RPBE run on Bi₂ScAlO₆ (R3m), 1/1 superlattice finished: calculated VBM–CBM gap = 2.7 eV
DFT (r2SCAN) run on cubic CsSnBr3 (Pm-3m) finished: heat of formation = -1.5 eV atom⁻¹